{"compound": "aqueous cleavage of the Si-O bond of Si(CH3)3-OSi(OH)3 (a cluster model of a silylated oxide or low-k film) by acid hydrolysis with H3O⁺", "system": "3 additional explicit water molecules, 1 M etchant, direct pathway without adduct formation", "method": "ωB97M-V/SMD//B3LYP-D4", "remark": "this method missed its lab check; probably too high, as the hydronium must stay beside the bond", "reactant complex (RC) electronic energy relative to infinitely separated reactants [kJ mol⁻¹]": -48.2, "electronic energy of the transition state relative to the separated reactants (Si-O forms, Si-O breaks and H transfer) [kJ/mol]": 30.1, "E_elec(PC) rel. to isolated reactants [kJ mol⁻¹]": -26.4}
{"compound": "the aqueous cleavage of the Al-O bond of Al(OH)2(H2O)-OSi(OH)3 (a cluster model of a silicate of Al) by Cl⁻", "system": "3 further explicit waters, etchant at 1 mol/L, a path on which the metal first binds the new group", "method": "ωB97M-V/SMD//B3LYP-D4", "remark": "this method missed its lab check; includes the metal's uptake of water; the metal may hold too few waters; forms with a further bridge, which can be much lower, were left out", "reactant complex (RC) electronic energy relative to infinitely separated reactants [kJ mol⁻¹]": -92.7, "electronic energy of TS1 (Al–Cl bond formation and H transfer) relative to the separated reactants [kJ mol⁻¹]": -34.7, "reaction intermediate electronic energy (bond not yet cleaved, incoming non-water group coordinated to the metal, zero at infinitely separated reactants) [kJ mol⁻¹]": -46.3, "electronic energy of the second transition state (Al–O bond breaking) with respect to the isolated reactants [kJ mol⁻¹]": -40.4, "E_elec(PC) rel. to isolated reactants [kJ mol⁻¹]": -57.8}
{"compound": "cleavage of the Si–O bond by aqueous F⁻ in the Si(OH)3-OSi(OH)3 cluster model of SiO2", "system": "3 extra explicit H2O, [etchant] = 1 M, associative pathway", "method": "ωB97M-V/SMD//B3LYP-D4", "remark": "this method missed its lab check", "reactant complex (RC) electronic energy relative to infinitely separated reactants [kJ mol⁻¹]": -86.6, "E_el(TS1, Si-F formation) − E_el(separated reactants) [kJ mol⁻¹]": -66.1, "adduct-intermediate electronic energy measured from the reactants at infinite separation [kJ mol⁻¹]": -80.8, "electronic energy of the second transition state (Si–O bond breaking) with respect to the isolated reactants [kJ mol⁻¹]": -39.5, "E_elec(PC) rel. to isolated reactants [kJ mol⁻¹]": -64.3}
{"compound": "the aqueous cleavage of the Sn-O bond of Sn(OH)3-OIn(OH)2(H2O) (a cluster model of an oxide of In, Ga, Zn or Sn, such as IGZO or ITO) by HCl", "system": "3 further explicit waters, etchant at 1 mol/L, its parts already together, a path on which the metal first binds the new group", "method": "ωB97M-V/SMD//B3LYP-D4", "remark": "this method missed its lab check; includes the metal's uptake of water; the metal may hold too few waters; forms with a further bridge, which can be much lower, were left out", "reactant complex (RC) electronic energy relative to infinitely separated reactants [kJ mol⁻¹]": -203.4, "E_el(TS1, Sn-Cl formation) − E_el(separated reactants) [kJ mol⁻¹]": -188.2, "reaction intermediate electronic energy (bond not yet cleaved, incoming non-water group coordinated to the metal, zero at infinitely separated reactants) [kJ mol⁻¹]": -215.9, "electronic energy of the second transition state (Sn–O bond breaking) with respect to the isolated reactants [kJ mol⁻¹]": -157.4, "E_elec(PC) rel. to isolated reactants [kJ mol⁻¹]": -169.3}
{"compound": "acid hydrolysis of the V–O bond in the V2O5 cluster model VO(OH)2-OVO(OH)2 by aqueous H3O⁺", "system": "hydrolysis reaction, 3 additional explicit waters, etchant concentration 1 mol/L", "method": "ωB97M-V/SMD//B3LYP-D4", "remark": "this method missed its lab check; probably too high, as the hydronium must stay beside the bond; includes the metal's uptake of water; the metal may hold too few waters; forms with a further bridge, which can be much lower, were left out", "reactant complex (RC) electronic energy relative to infinitely separated reactants [kJ mol⁻¹]": -36.8, "E_el(TS) − ΣE_el(isolated reactants) for V–O cleavage [kJ mol⁻¹]": 0.3, "E_elec(PC) rel. to isolated reactants [kJ mol⁻¹]": -20.4}
{"compound": "aqueous Al-O scission with HF2⁻ as the etching species (Al(OH)F(H2O)-OAl(OH)2(H2O) cluster for Al2O3)", "system": "3 additional explicit water molecules, 1 M etchant, pathway in which the metal first binds the incoming group", "method": "ωB97M-V/SMD//B3LYP-D4", "remark": "this method missed its lab check; includes the metal's uptake of water; the metal may hold too few waters; forms with a further bridge, which can be much lower, were left out", "reactant complex (RC) electronic energy relative to infinitely separated reactants [kJ mol⁻¹]": -94.7, "electronic energy of TS1 (Al–F bond formation and H transfer) relative to the separated reactants [kJ mol⁻¹]": -77.4, "electronic energy of the first intermediate (bond intact, new non-water ligand on the metal) relative to the separated reactants [kJ mol⁻¹]": -160.9, "E_el(TS2, Al–F forming) − E_el(separated reactants) [kJ mol⁻¹]": -118.0, "electronic energy change from separated reactants to the second intermediate, in which the metal has gained a ligand other than water and the bond is still intact [kJ mol⁻¹]": -180.2, "third-step (Al–O bond scission) transition-state electronic energy relative to the reactants at infinite separation [kJ mol⁻¹]": -144.8}
{"compound": "the aqueous cleavage of the Hf-O bond of Hf(OH)3-OTi(OH)3 (a cluster model of doped or mixed HfO2) by HCl", "system": "3 further explicit waters, etchant at 1 mol/L, its parts already together, a path on which the metal first binds the new group", "method": "ωB97M-V/SMD//B3LYP-D4", "remark": "this method missed its lab check; includes the metal's uptake of water; the metal may hold too few waters; forms with a further bridge, which can be much lower, were left out", "reactant complex (RC) electronic energy relative to infinitely separated reactants [kJ mol⁻¹]": -157.7, "E_el(TS1, Hf-Cl formation) − E_el(separated reactants) [kJ mol⁻¹]": -126.7, "electronic energy of the first intermediate (bond intact, new non-water ligand on the metal) relative to the separated reactants [kJ mol⁻¹]": -162.7, "electronic energy change from the isolated reactants to transition state 2 (hydrogen transfer) [kJ mol⁻¹]": -107.0, "electronic energy change from separated reactants to the second intermediate, in which the metal has gained a ligand other than water and the bond is still intact [kJ mol⁻¹]": -139.1, "third-step (Hf–O bond scission) transition-state electronic energy relative to the reactants at infinite separation [kJ mol⁻¹]": -82.6}
{"compound": "cleavage of the B–O bond of [B(OH)F2-OSiH3]⁻ (a cluster model for borosilicate glass) by HF2⁻ in water", "system": "reactants plus 3 explicit H2O, etchant conc. 1 M, dissociative mechanism", "method": "ωB97M-V/SMD//B3LYP-D4", "remark": "this method missed its lab check; continuum solvation is poor at so high a charge", "reactant complex (RC) electronic energy relative to infinitely separated reactants [kJ mol⁻¹]": -41.3, "electronic energy of the first transition state relative to the separated reactants (B-O breaks and H transfer) [kJ/mol]": 26.0, "electronic energy of the intermediate relative to the separated reactants (with the bond broken and nothing in its place) [kJ/mol]": 28.2, "E_elec(PC) rel. to isolated reactants [kJ mol⁻¹]": -55.9}
{"compound": "the aqueous oxidation of the Si-Ge bond of SiHF2-GeH3 (a cluster model of SiGe) by H2O2", "system": "3 further explicit waters, etchant at 1 mol/L, multistep oxidation", "method": "ωB97M-V/SMD//B3LYP-D4", "remark": "this method missed its lab check", "reactant complex (RC) electronic energy relative to infinitely separated reactants [kJ mol⁻¹]": -25.7, "electronic energy of TS1 (Si–O bond formation and H transfer) relative to the separated reactants [kJ mol⁻¹]": -16.2, "adduct-intermediate electronic energy measured from the reactants at infinite separation [kJ mol⁻¹]": -22.0, "electronic energy of the second transition state relative to the separated reactants (Ge-O forms, Si-Ge breaks, O-O breaks and H transfer) [kJ/mol]": 8.5, "E_elec(PC) rel. to isolated reactants [kJ mol⁻¹]": -509.8}
{"compound": "wet-etch step in which H3PO4 in water breaks the Ge-O bond of the GeO2 cluster model Ge(OH)2F-OGe(OH)3", "system": "3 extra explicit H2O, [etchant] = 1 M, associative pathway", "method": "ωB97M-V/SMD//B3LYP-D4", "remark": "this method missed its lab check", "reactant complex (RC) electronic energy relative to infinitely separated reactants [kJ mol⁻¹]": -75.7, "E_el(TS1, Ge-O formation) − E_el(separated reactants) [kJ mol⁻¹]": -70.8, "electronic energy of formation of the first intermediate (adduct) from the isolated reactants [kJ mol⁻¹]": -98.7, "electronic energy change from the isolated reactants to transition state 2 (hydrogen transfer) [kJ mol⁻¹]": -64.9, "E_elec rel. to isolated reactants (2nd intermediate, adduct) [kJ mol⁻¹]": -79.5, "third-step (Ge–O bond scission) transition-state electronic energy relative to the reactants at infinite separation [kJ mol⁻¹]": -51.0}
{"compound": "aqueous cleavage of the Ge-Ge bond of GeH2(GeH3)-GeH3 (a cluster model of germanium) by HF with H3O⁺", "system": "reactants plus 3 explicit H2O, preformed etchant complex conc. 1 M, direct non-adduct route", "method": "ωB97M-V/SMD//B3LYP-D4", "remark": "this method missed its lab check", "reactant complex (RC) electronic energy relative to infinitely separated reactants [kJ mol⁻¹]": -27.3, "electronic energy of the transition state relative to the separated reactants (Ge-F forms, Ge-Ge breaks and 3 H transfers) [kJ/mol]": 122.3, "E_elec(PC) rel. to isolated reactants [kJ mol⁻¹]": -30.0}
{"compound": "the aqueous cleavage of the B-F bond of [B(OH)F2-F]⁻ by water", "system": "3 further explicit waters, in pure water, dissociative path", "method": "ωB97M-V/SMD//B3LYP-D4", "remark": "this method missed its lab check", "reactant complex (RC) electronic energy relative to infinitely separated reactants [kJ mol⁻¹]": -28.9, "electronic energy of the intermediate relative to the separated reactants (with the bond broken and nothing in its place) [kJ/mol]": 44.8, "E_elec(PC) rel. to isolated reactants [kJ mol⁻¹]": -3.8}
{"compound": "aqueous cleavage of the Ga-O bond of Ga(OH)2(H2O)-OSn(OH)3 (a cluster model of an oxide of In, Ga, Zn or Sn, such as IGZO or ITO) by OH⁻", "system": "hydrolysis reaction, 3 additional explicit waters, etchant concentration 1 mol/L", "method": "ωB97M-V/SMD//B3LYP-D4", "remark": "this method missed its lab check; includes the metal's uptake of water; the metal may hold too few waters; forms with a further bridge, which can be much lower, were left out", "reactant complex (RC) electronic energy relative to infinitely separated reactants [kJ mol⁻¹]": -203.7, "E_el(TS) − ΣE_el(isolated reactants) for Ga–O cleavage [kJ mol⁻¹]": -179.9, "E_elec(PC) rel. to isolated reactants [kJ mol⁻¹]": -180.4}
{"compound": "Zr(OH)3-NH2 + H2O reaction (aq, Zr–N cleavage, cluster model of oxidized Zr nitride surface)", "system": "hydrolytic cleavage in neat water with 3 additional explicit waters", "method": "ωB97M-V/SMD//B3LYP-D4", "remark": "this method missed its lab check; includes the metal's uptake of water; the metal may hold too few waters", "reactant complex (RC) electronic energy relative to infinitely separated reactants [kJ mol⁻¹]": -144.0, "E_el(TS) − ΣE_el(isolated reactants) for Zr–N cleavage [kJ mol⁻¹]": -98.5, "E_elec(PC) rel. to isolated reactants [kJ mol⁻¹]": -118.8}
{"compound": "aqueous Ti-O scission with H2PO4⁻ as the etching species (Ti(OH)3-OTi(OH)3 cluster for TiO2)", "system": "3 additional explicit water molecules, 1 M etchant, pathway in which the metal first binds the incoming group", "method": "ωB97M-V/SMD//B3LYP-D4", "remark": "this method missed its lab check; includes the metal's uptake of water; the metal may hold too few waters; forms with a further bridge, which can be much lower, were left out", "reactant complex (RC) electronic energy relative to infinitely separated reactants [kJ mol⁻¹]": -83.8, "E_el(TS1, Ti-O formation) − E_el(separated reactants) [kJ mol⁻¹]": -74.9, "electronic energy of the first intermediate (bond intact, new non-water ligand on the metal) relative to the separated reactants [kJ mol⁻¹]": -95.7, "E_el(TS2, Ti–O forming) − E_el(separated reactants) [kJ mol⁻¹]": -91.7, "electronic energy change from separated reactants to the second intermediate, in which the metal has gained a ligand other than water and the bond is still intact [kJ mol⁻¹]": -119.7, "electronic energy change from the separate reactants to transition state 3 (2 hydrogen transfers) [kJ mol⁻¹]": -50.8}
{"compound": "Ta-O bond breaking by H2O, with assistance from NH3, in the water-solvated TaO(OH)2-OTaO(OH)2 cluster model of Ta2O5", "system": "hydrolysis reaction, 3 additional explicit waters, etchant concentration 1 mol/L", "method": "ωB97M-V/SMD//B3LYP-D4", "remark": "this method missed its lab check; includes the metal's uptake of water; the metal may hold too few waters; forms with a further bridge, which can be much lower, were left out", "reactant complex (RC) electronic energy relative to infinitely separated reactants [kJ mol⁻¹]": -182.2, "E_el(TS) − ΣE_el(isolated reactants) for Ta–O cleavage [kJ mol⁻¹]": -125.0, "E_elec(PC) rel. to isolated reactants [kJ mol⁻¹]": -123.8}
{"compound": "SiF2O(SiH2O) ring + HF2⁻ reaction (aqueous, Si-O cleavage at SiF2-O, strained SiO2 cluster model)", "system": "3 extra explicit H2O, [etchant] = 1 M, associative pathway", "method": "ωB97M-V/SMD//B3LYP-D4", "remark": "this method missed its lab check", "reactant complex (RC) electronic energy relative to infinitely separated reactants [kJ mol⁻¹]": -24.4, "electronic energy of formation of the first intermediate (adduct) from the isolated reactants [kJ mol⁻¹]": -87.4, "electronic energy of the second saddle point (2 H transferred) relative to the separated-reactant asymptote [kJ mol⁻¹]": -82.9, "E_elec rel. to isolated reactants (2nd intermediate, adduct) [kJ mol⁻¹]": -108.9, "electronic energy of the third transition state relative to the separated reactants (Si-F forms, Si-O breaks and 4 H transfers) [kJ/mol]": -75.3, "E_elec(PC) rel. to isolated reactants [kJ mol⁻¹]": -215.9}
{"compound": "aqueous Si–N cleavage in a silicon nitride cluster model (ring Si(OH)2NH(SiH2NH)3, site Si(OH)2-NH, etching species OH⁻)", "system": "3 extra explicit H2O, [etchant] = 1 M, associative pathway", "method": "ωB97M-V/SMD//B3LYP-D4", "remark": "this method missed its lab check", "reactant complex (RC) electronic energy relative to infinitely separated reactants [kJ mol⁻¹]": -81.3, "electronic energy of TS1 (Si–O bond formation and H transfer) relative to the separated reactants [kJ mol⁻¹]": -26.0, "electronic energy of formation of the first intermediate (adduct) from the isolated reactants [kJ mol⁻¹]": -82.4, "electronic energy change from the isolated reactants to transition state 2 (hydrogen transfer) [kJ mol⁻¹]": -23.2, "E_elec rel. to isolated reactants (2nd intermediate, adduct) [kJ mol⁻¹]": -28.4, "electronic energy of the third transition state relative to the separated reactants (Si-N breaks and 2 H transfers) [kJ/mol]": -19.1}
{"compound": "NH3 attack on the germanium model cluster Ge(GeH3)(OH)2-GeH3 with Ge–Ge bond rupture in aqueous solution", "system": "3 additional explicit water molecules, 1 M etchant, direct pathway without adduct formation", "method": "ωB97M-V/SMD//B3LYP-D4", "remark": "this method missed its lab check", "reactant complex (RC) electronic energy relative to infinitely separated reactants [kJ mol⁻¹]": -43.6, "electronic energy of the first transition state relative to the separated reactants (Ge-N forms and Ge-Ge breaks) [kJ/mol]": 54.2, "E_el(INT, bond broken, new group on the center) − E_el(separated reactants) [kJ mol⁻¹]": 51.5, "electronic energy change from the isolated reactants to transition state 2 (hydrogen transfer) [kJ mol⁻¹]": 88.5, "E_elec(PC) rel. to isolated reactants [kJ mol⁻¹]": -38.7}
{"compound": "Si–O bond cleavage in SiH2(OH)–OSiH3 (hydrogen silsesquioxane cluster model) by F⁻ in aqueous solution", "system": "3 extra explicit H2O, [etchant] = 1 M, associative pathway", "method": "ωB97M-V/SMD//B3LYP-D4", "remark": "this method missed its lab check", "reactant complex (RC) electronic energy relative to infinitely separated reactants [kJ mol⁻¹]": -45.6, "E_el(TS1, Si-F formation) − E_el(separated reactants) [kJ mol⁻¹]": -29.5, "adduct-intermediate electronic energy measured from the reactants at infinite separation [kJ mol⁻¹]": -52.7, "E_elec(PC) rel. to isolated reactants [kJ mol⁻¹]": -29.7}
{"compound": "the aqueous cleavage of the Si-Si bond of Si(SiH3)2(OH)-SiH3 (a cluster model of silicon) by HO2⁻ (keeping its O-O bond)", "system": "3 further explicit waters, etchant at 1 mol/L, associative path", "method": "ωB97M-V/SMD//B3LYP-D4", "remark": "this method missed its lab check", "reactant complex (RC) electronic energy relative to infinitely separated reactants [kJ mol⁻¹]": -71.4, "E_el(TS1, Si-O formation) − E_el(separated reactants) [kJ mol⁻¹]": -46.3, "electronic energy of formation of the first intermediate (adduct) from the isolated reactants [kJ mol⁻¹]": -63.1, "second-transition-state electronic energy ΔE measured from the isolated reactants (Si–Si bond scission) [kJ mol⁻¹]": -28.3, "INT2 electronic energy relative to infinitely separated reactants (bond broken, new substituent on the central atom) [kJ mol⁻¹]": -38.9, "ΔE(TS3, H transfer) relative to isolated reactants [kJ mol⁻¹]": -33.0}
{"compound": "aqueous cleavage of the Ge-H bond of GeH(GeH3)2-H (a cluster model of germanium) by HF with HCl", "system": "reactants plus 3 explicit H2O, preformed etchant complex conc. 1 M, direct non-adduct route", "method": "ωB97M-V/SMD//B3LYP-D4", "remark": "this method missed its lab check", "reactant complex (RC) electronic energy relative to infinitely separated reactants [kJ mol⁻¹]": -26.8, "electronic energy of the transition state relative to the separated reactants (Ge-F forms, Ge-H breaks and 3 H transfers) [kJ/mol]": 76.9, "E_elec(PC) rel. to isolated reactants [kJ mol⁻¹]": -29.9}
{"compound": "aqueous cleavage of the Sn-O bond of Sn(OH)3-OZn(OH)(H2O)2 (a cluster model of an oxide of In, Ga, Zn or Sn, such as IGZO or ITO) by HF2⁻", "system": "3 additional explicit water molecules, 1 M etchant, pathway in which the metal first binds the incoming group", "method": "ωB97M-V/SMD//B3LYP-D4", "remark": "this method missed its lab check; includes the metal's uptake of water; the metal may hold too few waters; forms with a further bridge, which can be much lower, were left out", "reactant complex (RC) electronic energy relative to infinitely separated reactants [kJ mol⁻¹]": -160.4, "E_el(TS1, Sn-F formation) − E_el(separated reactants) [kJ mol⁻¹]": -152.7, "electronic energy of the first intermediate (bond intact, new non-water ligand on the metal) relative to the separated reactants [kJ mol⁻¹]": -197.7, "electronic energy change from the isolated reactants to transition state 2 (hydrogen transfer) [kJ mol⁻¹]": -153.1, "electronic energy change from separated reactants to the second intermediate, in which the metal has gained a ligand other than water and the bond is still intact [kJ mol⁻¹]": -157.7, "third-step (Sn–O bond scission) transition-state electronic energy relative to the reactants at infinite separation [kJ mol⁻¹]": -146.7}
{"compound": "Si(GeH3)2(OH)-SiH3/H2O etch reaction (SiGe cluster model, Si-Si bond breaking, aqueous)", "system": "+3 explicit H2O, pure H2O, direct, no adduct", "method": "ωB97M-V/SMD//B3LYP-D4", "remark": "this method missed its lab check", "reactant complex (RC) electronic energy relative to infinitely separated reactants [kJ mol⁻¹]": -34.9, "electronic energy of the first transition state relative to the separated reactants (Si-O forms, Si-Si breaks and H transfer) [kJ/mol]": 62.3, "E_el(INT, bond broken, new group on the center) − E_el(separated reactants) [kJ mol⁻¹]": 52.8, "electronic energy change from the isolated reactants to transition state 2 (hydrogen transfer) [kJ mol⁻¹]": 62.5, "E_elec(PC) rel. to isolated reactants [kJ mol⁻¹]": -117.6}
{"compound": "oxidation of the Si–Si bond in the silicon cluster model SiH2(OH)-SiH2F by HO2⁻ in aqueous solution", "system": "stepwise oxidative pathway, 1 M etchant, 3 added explicit waters", "method": "ωB97M-V/SMD//B3LYP-D4", "remark": "this method missed its lab check", "reactant complex (RC) electronic energy relative to infinitely separated reactants [kJ mol⁻¹]": -78.3, "electronic energy of TS1 (Si–O bond formation and 2 H transfers) relative to the separated reactants [kJ mol⁻¹]": -49.0, "electronic energy of the intermediate relative to the separated reactants (with the bond whole) [kJ/mol]": -106.8, "electronic energy of the second transition state relative to the separated reactants (Si-O forms, Si-Si breaks, O-O breaks and 3 H transfers) [kJ/mol]": -72.6, "E_elec(PC) rel. to isolated reactants [kJ mol⁻¹]": -677.9}
{"compound": "the aqueous cleavage of the Ga-N bond of GaCl2(H2O)-NH2 (a cluster model of GaN) by H3PO4", "system": "3 further explicit waters, etchant at 1 mol/L, a path on which the metal first binds the new group", "method": "ωB97M-V/SMD//B3LYP-D4", "remark": "this method missed its lab check; includes the metal's uptake of water; the metal may hold too few waters", "reactant complex (RC) electronic energy relative to infinitely separated reactants [kJ mol⁻¹]": -48.7, "E_el(TS1, Ga-O formation) − E_el(separated reactants) [kJ mol⁻¹]": -44.1, "reaction intermediate electronic energy (bond not yet cleaved, incoming non-water group coordinated to the metal, zero at infinitely separated reactants) [kJ mol⁻¹]": -78.7, "electronic energy of the second transition state (Ga–N bond breaking) with respect to the isolated reactants [kJ mol⁻¹]": -15.8, "E_elec(PC) rel. to isolated reactants [kJ mol⁻¹]": -83.2}
{"compound": "reaction in which the HF2⁻ anion in water splits the Si–N bond of SiF-NH at one vertex of a Si4(NH)6 cage mimicking silicon nitride (all other vertices bearing H)", "system": "3 extra explicit H2O, [etchant] = 1 M, associative pathway", "method": "ωB97M-V/SMD//B3LYP-D4", "remark": "this method missed its lab check", "reactant complex (RC) electronic energy relative to infinitely separated reactants [kJ mol⁻¹]": -31.5, "electronic energy of TS1 (Si–F bond formation and H transfer) relative to the separated reactants [kJ mol⁻¹]": -19.4, "electronic energy of formation of the first intermediate (adduct) from the isolated reactants [kJ mol⁻¹]": -97.0, "E_elec rel. to isolated reactants (2nd intermediate, adduct) [kJ mol⁻¹]": -104.4, "electronic energy of the second transition state (Si–N bond breaking) with respect to the isolated reactants [kJ mol⁻¹]": -96.5, "E_elec(PC) rel. to isolated reactants [kJ mol⁻¹]": -172.4}
{"compound": "the aqueous cleavage of the Ti-O bond of Ti(OH)2F-OTi(OH)3 (a cluster model of TiO2) by HF2⁻", "system": "3 further explicit waters, etchant at 1 mol/L, a path on which the metal first binds the new group", "method": "ωB97M-V/SMD//B3LYP-D4", "remark": "this method missed its lab check; includes the metal's uptake of water; the metal may hold too few waters; forms with a further bridge, which can be much lower, were left out", "reactant complex (RC) electronic energy relative to infinitely separated reactants [kJ mol⁻¹]": -72.7, "electronic energy of TS1 (Ti–F bond formation and H transfer) relative to the separated reactants [kJ mol⁻¹]": -60.0, "electronic energy of the first intermediate (bond intact, new non-water ligand on the metal) relative to the separated reactants [kJ mol⁻¹]": -120.6, "E_el(TS2, Ti–F forming) − E_el(separated reactants) [kJ mol⁻¹]": -97.3, "electronic energy change from separated reactants to the second intermediate, in which the metal has gained a ligand other than water and the bond is still intact [kJ mol⁻¹]": -156.3, "third-step (Ti–O bond scission) transition-state electronic energy relative to the reactants at infinite separation [kJ mol⁻¹]": -91.5}
{"compound": "reaction of the GaN model cluster Ga(OH)2(H2O)-NHGa(OH)2(H2O) with HF2⁻ and NH4⁺ in water that breaks the Ga–N bond", "system": "with 3 extra waters treated explicitly, 1 mol L⁻¹ preassembled etchant, metal first coordinates the incoming group", "method": "ωB97M-V/SMD//B3LYP-D4", "remark": "this method missed its lab check; includes the metal's uptake of water; the metal may hold too few waters; forms with a further bridge, which can be much lower, were left out", "reactant complex (RC) electronic energy relative to infinitely separated reactants [kJ mol⁻¹]": -85.8, "E_el(TS1, Ga-F formation) − E_el(separated reactants) [kJ mol⁻¹]": -72.9, "electronic energy of the first intermediate (bond intact, new non-water ligand on the metal) relative to the separated reactants [kJ mol⁻¹]": -100.6, "E_el(TS2, Ga–F forming) − E_el(separated reactants) [kJ mol⁻¹]": -85.7, "electronic energy change from separated reactants to the second intermediate, in which the metal has gained a ligand other than water and the bond is still intact [kJ mol⁻¹]": -123.0, "third-step (Ga–N bond scission) transition-state electronic energy relative to the reactants at infinite separation [kJ mol⁻¹]": -58.6}
{"compound": "aqueous cleavage of the Si-O bond of Si(OH)2(O⁻)-OSiH3 (a cluster model of SiO2 in an alkali) by OH⁻", "system": "3 extra explicit H2O, [etchant] = 1 M, associative pathway", "method": "ωB97M-V/SMD//B3LYP-D4", "remark": "this method missed its lab check; continuum solvation is poor at so high a charge", "reactant complex (RC) electronic energy relative to infinitely separated reactants [kJ mol⁻¹]": -71.4, "E_el(TS1, Si-O formation) − E_el(separated reactants) [kJ mol⁻¹]": -16.6, "adduct-intermediate electronic energy measured from the reactants at infinite separation [kJ mol⁻¹]": -36.6, "electronic energy of the second transition state (Si–O bond breaking) with respect to the isolated reactants [kJ mol⁻¹]": -27.4, "E_elec(PC) rel. to isolated reactants [kJ mol⁻¹]": -84.6}